Compound  Symmetry  Case  Theory  Remark  Result
Fm-3m CaO(100) on P4mm BaTiO3(110)  -  -  r²SCAN+rVV10  -  work of separation 0.685 J/m²; shortest distance across 2.28 Å; interface dipole -0.500 eV
trigonal SnS2(0001) covered by hexagonal ZnO(0001)B, fit 2  -  -  r²SCAN+rVV10 with HSE06 band edges  -  valence offset (film less substrate) 0.957 eV; conduction offset (film less substrate) 1.20 eV
L12 NbRh3(100) on rhombohedral GeTe(11-20)  -  -  r²SCAN+rVV10  this method failed a lab check: work of separation  work of separation 3.03 J/m²
InSbO4  I41md  -  r2SCAN  -  volume 12.3 Å³/atom
hexagonal AlC2Ta3  P63/mmc, #194  partner: Al(001)  r²SCAN+rVV10  -  work of adhesion to Al(001) by r2SCAN+rVV10 1.47 J/m²; wetting ratio with Al(001) by r2SCAN+rVV10 0.60; energy of the interface with Al(001) by r2SCAN+rVV10 2.36 J/m²
Bi2GeO5  Cmc21  (310) surface  r2SCAN  -  ionization energy 6.40 eV
hexagonal CuScO2(10-10) on hexagonal InN(11-20)  -  -  r²SCAN+rVV10  -  work of separation 0.832 J/m²; shortest distance across 2.05 Å; interface dipole -0.191 eV
Pm-3m HfRu(110) on Fm-3m CdF2(110), fit 3  -  -  r²SCAN+rVV10 with HSE06 band edges  this method failed a lab check: a barrier's change between two metals on one substrate  electron barrier 0.0361 eV; hole barrier 5.19 eV
orthorhombic SrGd2O4(001) on cubic GaAs(110)  -  -  r²SCAN+rVV10  -  work of separation 0.758 J/m²; shortest distance across 1.89 Å; interface dipole -1.58 eV
cubic NTaTi3  Pm-3m, #221  -  r2SCAN  -  energy given off on taking up solid Mg 0.00 eV per Mg atom; mass that the first step takes up as Mg 0.0 %
tetragonal O4Pd2Y  I41/a, #88  -  r2SCAN  -  volume 11.8 Å³/atom
Pnma CaTiO3(001) on I-42d CuGaSe2(110)  -  -  r²SCAN+rVV10 with HSE06 band edges  -  valence offset (film less substrate) -3.14 eV; conduction offset (film less substrate) -0.579 eV